{"compound": "TiAg2", "space_group": "P6/mmm", "method": "HSE06", "average DOS within approximately ±0.4 eV of the Fermi level [states/eV per atom]": 0.644, "maximum phonon frequency at Γ (simulation cell) [1/cm]": 210.1}
{"compound": "Hf4TaW3Si4", "space_group": "I-42m", "method": "LDA", "average DOS within approximately ±0.4 eV of the Fermi level [states/eV per atom]": 0.493}
{"compound": "Pd2Co3", "space_group": "I4/mmm", "method": "r2SCAN", "average DOS within approximately ±0.4 eV of the Fermi level [states/eV per atom]": 0.854, "spin polarization around the Fermi energy [%]": -66.00, "maximum phonon frequency at Γ (simulation cell) [1/cm]": 265.9, "largest local spin magnetic moment μ_spin [μB]": 2.128}
{"compound": "NbV2Au9", "space_group": "P-3m1", "method": "HSEsol", "average DOS within approximately ±0.4 eV of the Fermi level [states/eV per atom]": 0.445, "spin polarization around the Fermi energy [%]": 9.56, "largest local spin magnetic moment μ_spin [μB]": 2.716}
{"compound": "disodium diselenide", "space_group": "P-62m", "method": "PBEsol", "average DOS within approximately ±0.4 eV of the Fermi level [states/eV per atom]": 0.376}
{"compound": "ZrVGe", "space_group": "I4/mmm", "method": "r2SCAN", "average DOS within approximately ±0.4 eV of the Fermi level [states/eV per atom]": 0.577}
{"compound": "YZnNiGe2", "space_group": "F222", "method": "PBEsol", "average DOS within approximately ±0.4 eV of the Fermi level [states/eV per atom]": 0.242}
{"compound": "HfZr2Ru3", "space_group": "P4/mmm", "method": "HSE06", "average DOS within approximately ±0.4 eV of the Fermi level [states/eV per atom]": 0.184}
{"compound": "Ti2NbAlC2", "space_group": "P3m1", "method": "WC", "average DOS within approximately ±0.4 eV of the Fermi level [states/eV per atom]": 0.337}
{"compound": "CaMgInZn3", "space_group": "I4/mmm", "method": "rMS-RPBEl", "remark": "doubtful", "average DOS within approximately ±0.4 eV of the Fermi level [states/eV per atom]": 0.314}
{"compound": "Hf2ZrPtSe7Te", "space_group": "Pm", "method": "SG4", "average DOS within approximately ±0.4 eV of the Fermi level [states/eV per atom]": 0.175}
{"compound": "AlSnS2", "space_group": "I4/mcm", "method": "AM05", "average DOS within approximately ±0.4 eV of the Fermi level [states/eV per atom]": 0.305}
{"compound": "Sn3STe3Se2", "space_group": "P1", "method": "LDA", "average DOS within approximately ±0.4 eV of the Fermi level [states/eV per atom]": 0.536, "GH [GPa]": 12.45, "Young's modulus (Voigt–Reuss–Hill average) [GPa]": 33.64, "maximum phonon frequency at Γ (simulation cell) [1/cm]": 245.3, "polycrystalline Poisson's ratio ν (Hill average)": 0.352}
{"compound": "CePtIn3", "space_group": "I4mm", "method": "PBEsol+SOC", "average DOS within approximately ±0.4 eV of the Fermi level [states/eV per atom]": 1.898, "largest local spin magnetic moment μ_spin [μB]": 0.643, "max. abs. orbital moment on a single atom [μB]": 0.653}
{"compound": "aluminium diboride", "space_group": "P6/mmm", "method": "SCAN", "average DOS within approximately ±0.4 eV of the Fermi level [states/eV per atom]": 0.127}
{"compound": "WCr2O8", "space_group": "P-3m1", "system": "on the lattice of WMo2O8", "method": "r2SCAN+rVV10", "average DOS within approximately ±0.4 eV of the Fermi level [states/eV per atom]": 0.333}
{"compound": "Sc4HfTiIr6", "space_group": "C2/m", "system": "+1% isotropic strain within the (100) plane", "method": "r2SCAN", "average DOS within approximately ±0.4 eV of the Fermi level [states/eV per atom]": 0.426, "E_strain [meV/atom]": 3.204, "average in-plane stress (tensile positive) [GPa]": 3.209}
{"compound": "Ta3Co4Rh", "space_group": "Cmmm", "method": "r2SCAN", "average DOS within approximately ±0.4 eV of the Fermi level [states/eV per atom]": 0.914, "maximum phonon frequency at Γ (simulation cell) [1/cm]": 261.5}
{"compound": "Pb6S5", "space_group": "C2/m", "system": "+2% isotropic strain within the (001) plane", "method": "r2SCAN", "average DOS within approximately ±0.4 eV of the Fermi level [states/eV per atom]": 0.148, "E_strain [meV/atom]": 3.156, "average in-plane stress (tensile positive) [GPa]": 0.916}
{"compound": "TaTi2AlB8", "space_group": "P6/mmm", "method": "PBEsol", "average DOS within approximately ±0.4 eV of the Fermi level [states/eV per atom]": 0.207, "GH [GPa]": 191.3, "Young's modulus (Voigt–Reuss–Hill average) [GPa]": 457.1, "elastic constant C11 [GPa]": 626.3, "elastic constant C12 [GPa]": 89.72, "elastic constant C13 [GPa]": 101.6}
{"compound": "FeBe3", "space_group": "P4/mmm", "system": "[110] axis strained uniaxially by -0.8%", "method": "rev-vdW-DF2", "remark": "not the ground state", "average DOS within approximately ±0.4 eV of the Fermi level [states/eV per atom]": 0.532, "largest local spin magnetic moment μ_spin [μB]": 0.971, "E_strain [meV/atom]": 0.427, "σ_uniaxial (tensile > 0) [GPa]": -2.218}
{"compound": "Y6ZnAg", "space_group": "I4/mmm", "method": "HSE06", "average DOS within approximately ±0.4 eV of the Fermi level [states/eV per atom]": 1.092, "GH [GPa]": 22.85, "Young's modulus (Voigt–Reuss–Hill average) [GPa]": 58.52, "maximum phonon frequency at Γ (simulation cell) [1/cm]": 151.3, "ΔH_mix relative to Y3Zn (P4/mmm) and Y3Ag (P4/mmm) [meV/atom]": 5.657, "polycrystalline Poisson's ratio ν (Hill average)": 0.281}
{"compound": "copper monoxide", "space_group": "P3m1", "method": "PBEsol", "average DOS within approximately ±0.4 eV of the Fermi level [states/eV per atom]": 1.099}
{"compound": "NbAg3Au", "space_group": "Cm", "method": "vdW-DF2", "average DOS within approximately ±0.4 eV of the Fermi level [states/eV per atom]": 0.912, "ΔH_mix relative to NbAu4 (I4/m) and NbAg4 (I4/m) [meV/atom]": -39.33}
{"compound": "Ba8PdPtP2", "space_group": "C2/m", "method": "r2SCAN+SOC", "average DOS within approximately ±0.4 eV of the Fermi level [states/eV per atom]": 0.667, "ΔH_mix relative to Ba4PtP (P2/m) and Ba4PdP (P2/m) [meV/atom]": -0.665}
{"compound": "Na4Ni3Pd3", "space_group": "Cm", "method": "LDA", "average DOS within approximately ±0.4 eV of the Fermi level [states/eV per atom]": 1.217, "spin polarization around the Fermi energy [%]": -31.71, "largest local spin magnetic moment μ_spin [μB]": 0.434}
{"compound": "Ba2SrCa7Zn2", "space_group": "I4mm", "system": "on the lattice of Ba2SrCa7Mg2", "method": "HSE06", "average DOS within approximately ±0.4 eV of the Fermi level [states/eV per atom]": 0.881}
{"compound": "MoNbS2Se2", "space_group": "Amm2", "method": "HSE06+D3(BJ)", "average DOS within approximately ±0.4 eV of the Fermi level [states/eV per atom]": 0.390}
{"compound": "ScHfRh2", "space_group": "Fm-3m", "method": "PBEsol", "average DOS within approximately ±0.4 eV of the Fermi level [states/eV per atom]": 0.705}
{"compound": "AlB2-type yttrium diboride", "method": "rev-vdW-DF2", "average DOS within approximately ±0.4 eV of the Fermi level [states/eV per atom]": 0.345}
{"compound": "BaSrMg4Ag6", "space_group": "P6/mmm", "system": "+4.5% biaxial strain in the (10-10) plane", "method": "HISS", "average DOS within approximately ±0.4 eV of the Fermi level [states/eV per atom]": 0.398}
{"compound": "Cu3AsSe2S2", "space_group": "Cmm2", "method": "AM05", "average DOS within approximately ±0.4 eV of the Fermi level [states/eV per atom]": 0.441}